First-principles data

formula	symmetry	case	theory	remark	surface energy γ [J/m²]
(001)-oriented ScNbGe surface	#139	t$_{film}$ = 22.2 Å	WC	doubtful: it includes the strain energy of another functional's geometry	1.08
(100)-oriented HfZrMo surface	#107	t$_{film}$ = 8.4 Å	r2SCAN	-	2.06
(010)-oriented LiC$_2$HO$_2$ surface	#2	t$_{film}$ = 9.4 Å	HSE06	-	0.27
(001)-oriented TiVGe surface	#62	t$_{film}$ = 16.0 Å	r2SCAN	-	2.48
(100)-oriented TaNb$_3$C$_2$ surface	#31	t$_{film}$ = 7.7 Å	r²SCAN+rVV10	-	3.64
(10$\bar{1}$0)-oriented Sc$_2$ZrAl$_6$ surface	#191	t$_{film}$ = 6.6 Å	PBEsol	-	1.44
(010)-oriented beta-sodium gallate surface	-	t$_{film}$ = 3.6 Å	PBEsol	-	1.11
(10$\bar{1}$0)-oriented D019 trititanium aluminide surface	-	t$_{film}$ = 14.8 Å	EAM (force field)	-	1.36
(10$\bar{1}$0)-oriented Tl$_2$MnGeCl$_6$ surface	#148	t$_{film}$ = 8.3 Å	BEEF-vdW	not the ground state; doubtful: it includes the strain energy of another functional's geometry	0.07
MgZnO2	Pmma	(100) surface, 10.6 Å film	vdW-DF2	doubtful: it includes the strain energy of another functional's geometry	0.64
In4AlAs5	I-4	(100) surface, 19.0 Å film	MACE-MPA-0+D3(BJ) (machine-learned potential)	-	0.90
(11$\bar{2}$0)-oriented LaRuCo$_2$ surface	#160	t$_{film}$ = 4.1 Å	AM05	doubtful: it includes the strain energy of another functional's geometry	2.04
(001)-oriented scandium digermanide surface	#63	t$_{film}$ = 9.4 Å	BEEF-vdW	doubtful: it includes the strain energy of another functional's geometry	1.10
FeIrCo4	Pmmm	(110) surface, 4.1 Å film	SevenNet-l3i5 (machine-learned potential)	not the ground state	1.79
(110)-oriented Ca$_3$AgIn$_2$ surface	#123	t$_{film}$ = 13.1 Å	rev-vdW-DF2	doubtful: it includes the strain energy of another functional's geometry	0.74
(100)-oriented Mo$_2$RuNi surface	#139	t$_{film}$ = 3.8 Å	rMS-RPBEl	doubtful: it includes the strain energy of another functional's geometry	2.83